Calculated properties

[r²SCAN] wurtzite GaN with Ca on 8.33% of the cation sites and Nb on 4.17% of the cation sites, stress-free, one quasi-random Ga42Ca4Nb2N48 cell (remark: not checked against measurements): longitudinal sound speed along c at open circuit = 7.45 km/s
[DFT-LDA] Cd-doped wurtzite ZnO with Cd on 8.33% of cation sites, (0001)-oriented film at 0% biaxial strain, single Zn44Cd4O48 special quasirandom structure (remark: not checked against measurements): longitudinal sound speed along c at open circuit = 6.34 km/s
[DFT-LDA] Be-Ge co-doped wurtzite GaN with 12.5% Be and 12.5% Ge on the cation sites, 0 GPa, Ga36Be6Ge6N48 quasirandom supercell, single configuration (remark: not checked against measurements): longitudinal sound speed along c at open circuit = 8.23 km/s
[r²SCAN] wurtzite GaN with Mg on 16.7% of the cation sites and Hf on 16.7% of the cation sites, (0001) film at 0% biaxial strain, one quasi-random Ga32Mg8Hf8N48 cell (remark: not checked against measurements): longitudinal sound speed along c at open circuit = 6.55 km/s